Calculated properties

* Mo3SSe3Te2, two-dimensional crystal, +1% biaxial strain in its plane: PBEsol (remark: doubtful) CBM depth below vacuum 4.0 eV